Calculated properties

An As_{Te} center (site 2 of 3) in a sheet of Bi2Te3 (substituted fraction x = 1/18) was studied in r2SCAN, where its lattice parameter a equals 4.347 angstrom, its unit-cell edge length b equals 10.92 angstrom, its thickness d from the bottommost to the topmost atom equals 6.703 angstrom, its average of the 3 shortest interatomic distances from the doping site equals 2.800 angstrom and its relative variation of the area per atom equals -2.024 %.

B2 InLa was studied in r2SCAN, where its lattice parameter a equals 3.958 angstrom. Measurements on it find a = 3.985 Å (CsCl type, 298 K).